Calculated properties

PBEsol gives Cs4MgCdSi2 (C2/m) a B_0 of 14 GPa. HSE06 predicts that KBe2F5 (C2) (+0.5% uniaxial strain along [001]) has an average volume per atom of 13.8 Å3/atom. rMS-RPBEl predicts that AgPd4Sn (F-43m) has an E_f of -0.09 eV atom⁻¹. HSE06 gives Ag2CuAl (P4/mmm) (on the lattice of Ni2CuAl) a calculated bandgap energy of 0.00 eV. vdW-DF-cx gives Hf3Rh5 (Pbam) (remark: doubtful: it includes the strain energy of another functional's geometry) an E_f of -0.90 eV atom⁻¹. SCAN+rVV10 predicts that ScSn2TaO6 (Fm-3m) has a calculated minimum direct band gap of 2.176 eV. PBEsol predicts that CuInSbO4 (Imma) has an average volume per atom of 13.4 Å3/atom. PBEsol+DMFT predicts that Mn2FePtNi8 (Cm) (-0.8% biaxial strain in the (100) plane) has a long-time d-shell moment in the paramagnet (maximum over sites) of 3.449 μ_B and an instantaneous d-shell moment (maximum over sites) of 3.628 μ_B.